First-principles data

Within HSE06 hybrid DFT, MgSc3S in Pm-3m is found to have a bulk modulus K of 74 GPa.